DFT results

* Co2ZrSi2 [I4/mmm, No. 139]: WC DOS near EF (about ±0.4 eV) 0.575 states/eV per atom
* Sr2ScZrO6 [P21/c, No. 14]: DFT-HSE06 DOS near EF (about ±0.4 eV) 0.685 states/eV per atom
* TaPt3Se8 [P-3m1], Cl substituting for Se (site 2 of 4), 1 in 24: HISS DOS near EF (about ±0.4 eV) 0.268 states/eV per atom
* MgNi3 [C2/m, No. 12]: DFT-PBEsol DOS near EF (about ±0.4 eV) 1.151 states/eV per atom, spin polarization ratio near the Fermi energy -3.50 %, largest local magnetic moment (spin contribution) 0.062 Bohr magnetons
* La6GeTe3S2 [C2/m, No. 12], substitutional selenium impurity at the tellurium site (site 2 of 2), 1 in 9: r²SCAN+SOC DOS near EF (about ±0.4 eV) 0.457 states/eV per atom
* BaCuBiAs [P4/nmm, No. 129]: r²SCAN+D4 DOS near EF (about ±0.4 eV) 0.514 states/eV per atom
* ScPd7P2 [I4/mmm, No. 139], substitutional cobalt impurity at the palladium site (10-fold site), 1 in 35: DFT-HSE06 DOS near EF (about ±0.4 eV) 0.278 states/eV per atom
* Fe6Ga2B [P-62m, No. 189]: DFT (LDA) DOS near EF (about ±0.4 eV) 0.776 states/eV per atom, spin polarization ratio near the Fermi energy -30.71 %, largest local magnetic moment (spin contribution) 2.234 Bohr magnetons